DFT results

formula; system; method; d_min(C–H) [Å]; longest C-H bond distance [Å]; vertical offset Δz from the highest non-H atom of the pre-adsorption surface [Å]
hydroxylated MgO(111), with 13.1 bridging OH per nm²; "C atom (bonded to 3 H and N; C-N 1.44 Å; one of 2 alike) of intact adsorbed Hf(NMe2)4, coverage 1.09 per nm²"; r2SCAN+rVV10; 1.09; 1.10; 5.8